Computed values

compound; symmetry; case; observed; theory; remark; ΔH_f [eV atom⁻¹]
SnNi4S4; I-42m; -; -; DFT-PBEsol; -; -0.2
ordered Ga0.2In0.8As0.2P0.8; R3m; -; -; PET-OMat-S (machine-learned potential); -; -0.3
ordered Mg0.5Zn1.5MnSSe2; Cm; -; -; PET-OMat-S+D3(BJ) (machine-learned potential); -; -0.7
SnSi2O6; C222; P2 atomic arrangement with 33% mixed pairs; -; DFT (LDA); doubtful: it includes the strain energy of another functional's geometry; -2.4
CrC2; P6/mmm; -; -; DFT-r2SCAN; not the ground state; 0.9
Mo2Au; I4/mmm; -; -; DFT-PBEsol; -; 0.2
ScZr4TiGe4; P4/m; -; -; r²SCAN+SOC; -; -0.9
Y6Cu4AgAu; I4/mmm; -; -; GAM; -; -0.2
Re5Ga; Cmmm; -; -; MACE-MPA-0 (machine-learned potential); -; 0.2
monoclinic copper germanium sulfide; -; -; formation enthalpy = -0.3691 eV/atom (298 K, EMF); DFT-PBEsol; doubtful: it relaxed to a cell whose proportions differ from the given one's by over 8%; -0.4
Pb4GeS4Se; R3m; -; -; DFT-PBEsol; -; -0.5
ZrMn6AlIn3Sn2; P-6m2; FM state; -; optB88-vdW; doubtful: it includes the strain energy of another functional's geometry; 0.1
ordered CdS0.75Te0.125Se0.125; Pm; -; -; DFT-r2SCAN; -; -0.8
Zn2NiO3; P-3m1; -; -; DFT-PBEsol; -; -1.1
Ag2AsOF5; Imm2; -; -; PBEsol+D3; doubtful: it includes the strain energy of another functional's geometry; -1.4
NbTiW4CN5; Pm; -; -; MACE-MPA-0 (machine-learned potential); -; -0.5
Al3Se2S; P3m1; -; -; HSE06+D3(BJ); -; -0.9
Nb7Ru; I4/mmm; -; -; DFT-PBEsol; -; -0.1
Ta2Ge3; C2/m; -; -; RPA@r²SCAN; -; -0.1
ordered CoRuGe0.5Si0.5; P4mm; -; -; TM; doubtful; 0.0
ZrPd2Si3; I4/mmm; -; -; DFT-PBEsol; -; -0.7
SrCu2SiS4; I-42m; -; -; MACE-MPA-0 (machine-learned potential); doubtful: it relaxed to a cell whose proportions differ from the given one's by over 8%; -0.9
HfIrSi5; P4/mmm; -; -; DFT-HSE06; -; 0.0
TaNiGe; P4/nmm; -; -; DFT (LDA); -; -0.5